First-principles data

- Ca2MnO3 [I4/mmm]: r2SCAN + spin-orbit coupling manganese orbital moment m_orb for S ∥ a 0.003 μB, orbital moment per Mn atom for M ∥ [0 0.08 1] 0.003 μB
- TiMn2Pt9 [P4/mmm]: r2SCAN + spin-orbit coupling titanium orbital moment m_orb for S ∥ c 0.003 μB, manganese orbital moment m_orb for S ∥ c 0.022 μB, titanium orbital moment m_orb for S ∥ a 0.005 μB, manganese orbital moment m_orb for S ∥ a 0.024 μB